{"formula": "VNa2OF5", "sg": "P1, no. 1", "xc": "r²SCAN", "magnitude of CQ(O) [MHz]": 1.98, "highest ν_NQR(O) [MHz]": 0.591}
{"formula": "TiRh3Zn2 intermetallic", "sg": "Cmmm, no. 65", "xc": "r²SCAN", "reflectivity at 450 nm [%]": 52, "reflectivity at 550 nm [%]": 49, "reflectivity at 633 nm [%]": 51, "reflectivity at 650 nm [%]": 51}
{"formula": "silver lead manganese bromide Ag2PbMnBr8", "sg": "P2/m, no. 10", "xc": "r2SCAN+U+rVV10", "average Bader charge of Ag [e]": 0.62, "average Bader charge of Pb [e]": 1.21, "average Bader charge of Mn [e]": 1.36, "average Bader charge of Br [e]": -0.48}
{"formula": "MgHf2Zr6 intermetallic", "sg": "P-6m2, no. 187", "xc": "r²SCAN", "L*": 79, "redness (a*)": 1, "b*": 1, "metric chroma C*ab": 1}
{"formula": "ordered ZnGe0.5Si0.5N2", "sg": "P2_1, no. 4", "xc": "r²SCAN", "me*[010] [mₑ]": 0.27, "electron m* at 20° relative to the a–b plane normal [mₑ]": 0.28, "electron effective mass at 20° from the a axis [mₑ]": 0.28}
{"formula": "CaAuZn3", "sg": "I4mm", "xc": "r²SCAN", "dNN(Zn–Zn) [angstrom]": 2.54, "closest Au–Zn contact distance [angstrom]": 2.55, "closest Ca–Au contact distance [angstrom]": 3.14}
{"formula": "barium neptunium sulfide BaNp2S4", "sg": "Cmcm, no. 63", "xc": "r2SCAN+rVV10", "net spin moment [μ_B/atom]": 1.14}
{"formula": "Pb2HF10P", "sg": "P-1, no. 2", "xc": "r2SCAN+rVV10 shifted to the HSE06 gap", "absorption threshold for vertical transitions at α = 1 μm⁻¹ [eV]": 7.23, "calculated absorption onset relative to the band gap [eV]": 0.26, "absorption threshold for vertical transitions at α = 10 μm⁻¹ [eV]": 7.41, "direct absorption coefficient at 589 nm [per μm]": 0.00, "η_max of an ideal 0.5 μm thick solar cell (direct transitions only) [%]": 0.0}
{"formula": "barium bismuth fluoride BaBi2F11", "sg": "Ibam, no. 72", "xc": "r²SCAN", "n(F 2p) per atom summed over filled states": 5.6, "occupied F 2p band center relative to the Fermi level [eV]": -3.45}
{"formula": "Mg5NbRh6 intermetallic", "sg": "Cmmm, no. 65", "xc": "r²SCAN", "bulk modulus [GPa]": 142}
{"formula": "lanthanum ytterbium hydride La2YbH8", "sg": "Immm, no. 71", "xc": "r²SCAN", "closest Yb–H contact distance [angstrom]": 2.22, "dNN(H–H) [angstrom]": 2.34, "closest La–H contact distance [angstrom]": 2.38}
{"formula": "ordered SrMg1.5Zn0.5", "sg": "R-3m, no. 166", "xc": "r²SCAN", "L*": 89, "redness (a*)": -3, "b*": 16, "metric chroma C*ab": 16}
{"formula": "monoclinic NaSbS2", "sg": "C2/c", "xc": "r²SCAN", "elastic constant C46 [GPa]": -0.4}
{"formula": "Ca10InNb5O24", "sg": "P1", "xc": "r²SCAN", "energy offset between the first and second valence bands [eV]": 0.09}
{"formula": "EuFr2P2O7", "sg": "C2/c, no. 15", "xc": "r²SCAN", "electron m* at 11° relative to the a–b plane normal [mₑ]": 0.37, "electron effective mass at 11° from the a axis [mₑ]": 0.43, "me*[010] [mₑ]": 0.45}
{"formula": "Mg5Te4S", "sg": "P3m1", "xc": "r2SCAN+rVV10", "elastic constant C11 [GPa]": 59.7, "elastic constant C12 [GPa]": 33.1, "elastic constant C13 [GPa]": 29.0, "elastic constant C33 [GPa]": 66.2, "elastic constant C44 [GPa]": 11.5, "elastic constant C14 [GPa]": -0.5}